Computed values

Q: What does BLYP give for HfCr2 (P63/mmc) (remark: doubtful: it includes the strain energy of another functional's geometry)?
A: The enthalpy of formation is 0.0 eV per atom.

Q: What does GGA-PBEsol give for Ba2BiTaO6 (P4/mmm)?
A: The enthalpy of formation is -2.5 eV per atom.

Q: What does GGA-PBEsol give for Nd2Ti2O5Se (P4/mmm)?
A: The enthalpy of formation is -2.8 eV per atom.

Task: estimate the GGA-PBE result for Lu3Co6Ni2Ga (P6_3/mmc).
Answer: enthalpy of formation -0.3 eV per atom